Simulation summary

TaW6Mo [Cmmm], neutral Mo vacancy, 32-atom cell; r2SCAN meta-GGA; density of states within about 0.4 eV of the Fermi energy 0.463 states/eV per atom
TiSn2PtSe8 [P2/m], point defect Se_{Sn}× (site 2 of 2), 24-atom supercell; rVV10; density of states within about 0.4 eV of the Fermi energy 0.272 states/eV per atom
ScZr3Zn8 [P3m1]; r2SCAN meta-GGA; density of states within about 0.4 eV of the Fermi energy 0.873 states/eV per atom
Pd2AuSnSb [P3m1], Al substituting for Sn, 1 in 6; HSE12s; density of states within about 0.4 eV of the Fermi energy 0.281 states/eV per atom
La2PdZn4Ga3 [P-4m2], neutral Ga-on-La antisite, 30-atom cell; OFR2; density of states within about 0.4 eV of the Fermi energy 0.448 states/eV per atom
Co2HfSiGe [Cmcm]; r2SCAN meta-GGA; density of states within about 0.4 eV of the Fermi energy 0.537 states/eV per atom; mixing energy relative to Co2HfSi2 and Co2HfGe2 in the I4/mmm structure 1.226 meV/atom
Mg4YAu5 [P4/mmm]; AM05; density of states within about 0.4 eV of the Fermi energy 0.389 states/eV per atom
Pt2Pd4B [Fddd], point defect Fe_{Pd}, 1-in-16 replacement; r2SCAN meta-GGA; density of states within about 0.4 eV of the Fermi energy 0.737 states/eV per atom; spin polarization near the Fermi level -12.74 %; total spin moment per cell 4.641 Bohr magnetons; largest atomic spin magnetic moment 3.522 Bohr magnetons
LaTi2Zn9 [R-3m], point defect Zr_{Ti}, x_Zr = 12.5%; r2SCAN meta-GGA; density of states within about 0.4 eV of the Fermi energy 0.403 states/eV per atom; spin polarization near the Fermi level -8.49 %; total spin moment per cell 12.18 Bohr magnetons; largest atomic spin magnetic moment 1.280 Bohr magnetons
La6RhSb2 [P31m], point defect Bi_{Sb}, 1-in-6 replacement; r2SCAN meta-GGA; density of states within about 0.4 eV of the Fermi energy 1.110 states/eV per atom
Ta2WCN2 [P3m1], neutral Ta-on-W antisite, 24-atom cell; WC; density of states within about 0.4 eV of the Fermi energy 0.212 states/eV per atom
Nb7S12 [C2/m]; DFT-LDA; density of states within about 0.4 eV of the Fermi energy 0.553 states/eV per atom